{"compound": "hexagonal GeSb4Te7", "method": "r²SCAN+rVV10", "average Bader charge of Ge [e]": 0.44, "average Bader charge of Sb [e]": 0.59, "average Bader charge of Te [e]": -0.40}
{"compound": "Ga4Cu2PdBa", "space_group": "R-3m, rhombohedral", "method": "r2SCAN meta-GGA", "elastic shear modulus [GPa]": 32.7, "modulus of elasticity [GPa]": 85.4, "transverse contraction ratio": 0.31, "D_calc [g/cm3]": 7.12, "bulk modulus −V(∂P/∂V) [GPa]": 72.5, "universal elastic anisotropy (AU)": 2.3}